Nb2WGe6 in C222 by DFT (PBEsol) → density of states within about 0.4 eV of the Fermi energy 0.354 states/eV per atom, modulus of rigidity (Hill average) 121.2 GPa, E_Hill 293.3 GPa, maximum phonon frequency at Γ (simulation cell) 270.7 1/cm, Poisson's ratio (Voigt–Reuss–Hill average) 0.210, longitudinal wave velocity of the polycrystalline aggregate 5.876 km/s
HfPd6Ag in P4/mmm, substitutional Pt on the Pd site (next to 4 Ag and 8 Pd), on 1 of 24 sublattice sites by HSE06 hybrid DFT → density of states within about 0.4 eV of the Fermi energy 0.512 states/eV per atom
Sc6Ga2O in Fm-3m by DFT-LDA → density of states within about 0.4 eV of the Fermi energy 0.992 states/eV per atom
CaPdSn in P31m, substitutional Cu on the Pd site (next to 6 Ca and 3 Sn), on 1 of 9 sublattice sites by DFT (PBEsol) → density of states within about 0.4 eV of the Fermi energy 0.508 states/eV per atom
TiNb2Si6 in C222, substitutional Al on the Si site (next to 4 Nb, 9 Si and 1 Ti), on 1 of 24 sublattice sites by HSE06 hybrid DFT → density of states within about 0.4 eV of the Fermi energy 0.220 states/eV per atom
Mo6PtAl in P-4m2, neutral O in an interstitial position, supercell size: 32 atoms by DFT (PBEsol) → density of states within about 0.4 eV of the Fermi energy 0.650 states/eV per atom
RuCo4Cu4 in I4/mmm by DFT (PBEsol) → density of states within about 0.4 eV of the Fermi energy 1.017 states/eV per atom, spin polarisation in the vicinity of the Fermi level -44.18 %, highest spin magnetic moment among all atomic sites 1.643 Bohr magnetons
ZrTi3C2S2 in P3m1, neutral Zr vacancy, supercell size: 32 atoms by MGGAC → density of states within about 0.4 eV of the Fermi energy 0.323 states/eV per atom
Ti3VGe4Si4 in C2, neutral Si-on-Ge antisite defect (next to 3 Ge, 2 Si, 2 Ti and 3 V), supercell size: 36 atoms by DFT-LDA → density of states within about 0.4 eV of the Fermi energy 0.357 states/eV per atom
HfTi5C3 in C2/m, neutral Hf vacancy, supercell size: 36 atoms by HSE06 hybrid DFT → density of states within about 0.4 eV of the Fermi energy 0.467 states/eV per atom
HfGaTl2 in Fmmm by DFT-LDA → density of states within about 0.4 eV of the Fermi energy 0.389 states/eV per atom
Ca3Cu8Ga3 in P-1, neutral Cu vacancy (next to 3 Ca, 3 Cu and 4 Ga), supercell size: 28 atoms by HSE06 hybrid DFT → density of states within about 0.4 eV of the Fermi energy 0.348 states/eV per atom
La2TiRh4Si3 in C222 by r2SCAN meta-GGA → density of states within about 0.4 eV of the Fermi energy 0.648 states/eV per atom
FeCo2Ga in Fm-3m, Sb substituting for Co, 1 in 16 by r²SCAN+rVV10 → density of states within about 0.4 eV of the Fermi energy 0.366 states/eV per atom, spin polarisation in the vicinity of the Fermi level -10.68 %, M_tot per cell 42.64 Bohr magnetons, highest spin magnetic moment among all atomic sites 3.045 Bohr magnetons
Nb5Ni4P4 in P-1, As substituting for P, 1 in 8 by r2SCAN meta-GGA → density of states within about 0.4 eV of the Fermi energy 0.466 states/eV per atom
Mo3Pd13 in Amm2, neutral Pd-on-Mo antisite defect (next to 1 Mo and 11 Pd), supercell size: 32 atoms by MS1 → density of states within about 0.4 eV of the Fermi energy 0.955 states/eV per atom
Ti3RhZn2 in P4mm, neutral Ti vacancy (next to 9 Ti and 5 Zn), 24-atom cell by HSE06 hybrid DFT → density of states within about 0.4 eV of the Fermi energy 0.545 states/eV per atom
Y5PtSe4 in Fmmm, substitutional P on the Se site (site 1 of 2), on 1 of 12 sublattice sites by DFT (PBEsol) → density of states within about 0.4 eV of the Fermi energy 0.534 states/eV per atom
VIr3 in Pm-3m, Zr substituting for V, 25% Zr by AM05 → density of states within about 0.4 eV of the Fermi energy 0.583 states/eV per atom
Zr4GaGeC2 in P-6m2, neutral interstitial Zr, supercell size: 32 atoms by r²SCAN+SOC → density of states within about 0.4 eV of the Fermi energy 0.376 states/eV per atom
Zr2Ta4C5Si in Pm, neutral N in an interstitial position, supercell size: 24 atoms by r2SCAN meta-GGA → density of states within about 0.4 eV of the Fermi energy 0.302 states/eV per atom
hexagonal WC in P-6m2 by optPBE-vdW → density of states within about 0.4 eV of the Fermi energy 0.164 states/eV per atom
D022 tantalum trialuminide by vdW-DF3-opt1 → density of states within about 0.4 eV of the Fermi energy 0.179 states/eV per atom
Cu4Sn3Bi in Pmm2, substitutional Sb on the Sn site (site 3 of 3), x_Sb = 8.33% by HSE06 hybrid DFT → density of states within about 0.4 eV of the Fermi energy 0.316 states/eV per atom